DFT results

At the HSE06 level, the point defect Rh_{Hf} in monoclinic HfO2 [P21/c] (charge +1, spin 1, about C1 symmetry, nucleus: Hf with 7 O at 2.02 to 2.30 Å, 3.45 Å from the atom with the most spin) shows a net spin on the atom (in its Voronoi cell) of 0.001 electrons.
At the DD-PBE0 on HSE06 geometries level, Mn on Zr's site in monoclinic ZrO2 [P21/c] (charge -1, spin 2, about C1 symmetry, nucleus: Zr with 7 O at 2.05 to 2.28 Å, 3.13 Å from the atom with the most spin) shows a net spin on the atom (in its Voronoi cell) of 0.004 electrons.
According to HSE06, Be_{Si}–Ga_{Si} in 4H-SiC [P63mc] (4H polytype, charge 0, spin 1/2, on the hexagonal site of Si and the hexagonal site of Si, about C1 symmetry, nucleus: Si with 4 C at 1.85 to 1.91 Å, 1.87 Å from the atom with the most spin) (remark: not fully relaxed; probably depends on the cell's size) has a net spin on the atom (in its Voronoi cell) of 0.003 electrons, a net s spin on the atom (in its PAW sphere) of -0.002 electrons, a net p spin on the atom (in its PAW sphere) of -0.002 electrons and a net d spin on the atom (in its PAW sphere) of 0.008 electrons.
According to r²SCAN on HSE06 geometries, Se on Si's site next to interstitial F in diamond cubic Si [Fd-3m] (charge 0, spin 1/2, about Cs symmetry, nucleus: Si with 4 Si at 2.34 to 2.36 Å, 5.79 Å from the atom with the most spin, mean of 2 alike) (remark: probably depends on the cell's size; sensitive to the k-mesh) has a net spin on the atom (in its Voronoi cell) of 0.004 electrons.
At the r²SCAN on HSE06 geometries level, Ta_{Hf}–Y_{Zr} in ordered Hf0.5Zr0.5O2 [Pc] (polar orthorhombic phase, Hf and Zr in alternate (001) planes, charge -1, spin 1/2, about C1 symmetry, nucleus: Zr with 7 O at 2.05 to 2.25 Å, 3.46 Å from the atom with the most spin) shows a net spin on the atom (in its Voronoi cell) of 0.014 electrons.
At the HSE06 level, N_{Ge}–V_{Ge} in diamond-cubic Ge (at the measured lattice, charge 0, spin 1/2, about Cs symmetry, nucleus: Ge with 4 Ge at 2.44 to 2.48 Å, 5.86 Å from the atom with the most spin, mean of 2 alike) (remark: probably depends on the cell's size; sensitive to the k-mesh) shows a net spin on the atom (in its Voronoi cell) of 0.038 electrons, a net s spin on the atom (in its PAW sphere) of 0.004 electrons and a net p spin on the atom (in its PAW sphere) of 0.021 electrons.
According to PBEsol on HSE06 geometries, B_{Ga}–Sc_{Ga} in wurtzite GaN [P63mc] (charge +1, spin 1/2, about Cs symmetry, nucleus: Sc with 4 N at 2.05 to 2.16 Å, part of the defect, 3.17 Å from the atom with the most spin) has a net spin on the atom (in its Voronoi cell) of 0.000 electrons.
At the HSE06 level, the point defect Ge_{La} in hexagonal La2O3 (charge 0, spin 1/2, about C3v symmetry, nucleus: La with 7 O at 2.36 to 2.76 Å, 3.91 Å from the atom with the most spin, mean of 6 alike) (remark: this charge is never the stable one) shows a net spin on the atom (in its Voronoi cell) of 0.004 electrons, a net d spin on the atom (in its PAW sphere) of 0.002 electrons and a net f spin on the atom (in its PAW sphere) of 0.001 electrons.
At the r²SCAN on HSE06 geometries level, Al on Sn's site next to Ga on Sn's site in rutile SnO2 [P42/mnm] (charge -1, spin 1/2, about Cs symmetry, nucleus: Sn with 6 O at 2.06 to 2.10 Å, 3.69 Å from the atom with the most spin) shows a net spin on the atom (in its Voronoi cell) of -0.001 electrons.
According to r²SCAN on HSE06 geometries, the point defect Rh_{i} in β-Si3N4 (charge +2, spin 1/2, about Ci symmetry, nucleus: Si with 4 N at 1.72 to 1.76 Å, 3.5 Å from the atom with the most spin, mean of 2 alike) has a net spin on the atom (in its Voronoi cell) of 0.002 electrons.